DFT results

At the r2SCAN+D3(BJ) level, a neutral I-on-Te antisite (site 3 of 7) in As5Te7I [P1] (26-atom cell, from the pure elements) shows a defect formation energy of 0.12 eV.

At the PBEsol level, a neutral Ti vacancy in TiCuAl [I4mm] (27-atom cell, from the pure elements) shows a defect formation energy of 2.47 eV.

At the HSE06 level, Mg<sub>Sn</sub><sup>×</sup> (site 3 of 3) in MgLa<sub>2</sub>Pt<sub>3</sub>Sn<sub>4</sub> [P-4m2] (30-site supercell, all Δμ = 0 relative to the elemental phases) (remark: doubtful: it includes the strain energy of another functional's geometry) shows a defect formation energy of 1.21 eV.

According to r2SCAN, Vac<sub>Ir</sub><sup>×</sup> in BaCaIr<sub>2</sub>N<sub>2</sub> [P-4m2] (24-site supercell, all Δμ = 0 relative to the elemental phases) (remark: doubtful) has a defect formation energy of 1.39 eV.

According to AM05, Vac<sub>Pt</sub><sup>×</sup> (4-fold site) in Sr<sub>2</sub>Pt<sub>4</sub>Si<sub>3</sub> [C2] (36-site supercell, all Δμ = 0 relative to the elemental phases) (remark: doubtful: it includes the strain energy of another functional's geometry) has a defect formation energy of 2.12 eV.

According to LAK, a neutral Se vacancy (site 3 of 3) in Cd2Hg2Se3Te [P1] (32-atom cell, from the pure elements) (remark: doubtful: it includes the strain energy of another functional's geometry) has a defect formation energy of 0.91 eV.

According to r2SCAN, Vac<sub>O</sub><sup>×</sup> (site 2 of 2) in MgGa<sub>2</sub>HfO<sub>6</sub> [R3] (40-site supercell, all Δμ = 0 relative to the elemental phases) has a defect formation energy of 5.34 eV.

At the MS-PBEl level, a neutral In interstitial in InGa5Al2N8 [C222] (32-atom cell, from the pure elements) (remark: doubtful: it includes the strain energy of another functional's geometry) shows a defect formation energy of 9.74 eV.

At the PBEsol level, Pt<sub>i</sub><sup>×</sup> in Pt<sub>2</sub>AgTe<sub>3</sub> [P-3m1] (36-site supercell, all Δμ = 0 relative to the elemental phases) shows a defect formation energy of 0.54 eV.

At the MS-PBEl level, He<sub>i</sub><sup>×</sup> in NaLuRuH<sub>6</sub> [F-43m] (36-site supercell, all Δμ = 0 relative to the elemental phases) shows a defect formation energy of 1.42 eV.

According to r2SCAN, Vac<sub>Mg</sub><sup>×</sup> (site 2 of 2) in Mg<sub>2</sub>Cd<sub>4</sub>HgSe<sub>7</sub> [R3m] (42-site supercell, all Δμ = 0 relative to the elemental phases) has a defect formation energy of 5.53 eV.

At the r2SCAN level, Vac<sub>Te</sub><sup>×</sup> (3-fold site) in TeAs<sub>2</sub> [P-3m1] (63-atom supercell, Te-rich conditions) (remark: doubtful: it includes the strain energy of another functional's geometry) shows a defect formation energy of 1.22 eV.

At the LDA level, a neutral Ga vacancy (site 2 of 6) in Ga6PSb5 [Pm] (24-atom cell, from the pure elements) (remark: doubtful: it includes the strain energy of another functional's geometry) shows a defect formation energy of 2.66 eV.

According to LDA, Vac<sub>Zn</sub><sup>×</sup> (site 2 of 3) in CdZn<sub>5</sub>O<sub>6</sub> [C222] (24-site supercell, all Δμ = 0 relative to the elemental phases) (remark: doubtful: it includes the strain energy of another functional's geometry) has a defect formation energy of 6.19 eV.

At the OFR2 level, a neutral Se interstitial in Ta2W2Se7Te [Pm] (24-atom cell, from the pure elements) (remark: doubtful: it includes the strain energy of another functional's geometry) shows a defect formation energy of 2.11 eV.

According to LDA, Si<sub>Zn</sub><sup>×</sup> in CaAgZnSi<sub>2</sub> [I-4m2] (25-site supercell, all Δμ = 0 relative to the elemental phases) (remark: doubtful: it includes the strain energy of another functional's geometry) has a defect formation energy of 1.01 eV.